Calculated properties

Mn7Fe2Sb8 in Cm | r2SCAN | volume 20.4 Å³ per atom
CsPt2O6 in Fd-3m | r2SCAN | volume 14.6 Å³ per atom